| Formula | Symmetry | Case | Method | Remark | Result |
|---|---|---|---|---|---|
| a-InGaZnO4 at a low density of 4.75 g/cm³ | - | O atom (bonded to 1 In, 1 Ga and 2 Zn at 1.90 to 2.22 Å), quenched, defect-free, sample ID 3 | r²SCAN | such values missed their lab check; a learned potential made the glass | ¹⁷O quadrupolar coupling constant C_Q 1.99 MHz; asymmetry parameter η of the electric field gradient tensor 0.45 |
| α-quartz SiO2(0001) with initially 9.7 Q2 silanols (OH groups) per nm², after 4.2 HF per nm² have adsorbed | - | 1.44 nm² slab cell | r2SCAN+rVV10 | a rebuilt layer, which a real surface needn't reach; from a provisional projection | pre-modification mean ICOHP of the back bonds to Si that survive, at surface O that becomes bonded to 1 added H -9.18 eV; final-state average ICOHP of the unbroken back bonds to Si of surface O atoms having 1 added H neighbors -9.63 eV |
| ruthenium | Fm-3m | O interstitial at the (111) coherent twin boundary | RPBE on r2SCAN geometries | not checked against measurements | defect–fault interaction energy at the energetically preferred fault site, negative if attractive 0.097 eV; E_seg at the most stable site near the fault, negative for binding -0.011 eV |
| Si(001)-2×1 with all other surface sites capped by H | - | band of the bend of SiH bonded to Cl and two Si (mixed with the wag of SiH2 bonded to two Si; the lower in wavenumber of 2 such; one mode per cell) at the reacting site before the step Cl* + H* → HCl(g) (with one atom from each of two neighbouring top atoms that aren't dimerised (SiH-Cl and SiH-H); each site atom also has an outer H), 2.4 nm² per periodic cell | r2SCAN+rVV10 | - | harmonic normal-mode frequency 648 cm-1; harmonic vibrational frequency upon H-to-D isotopic substitution 483 cm-1 |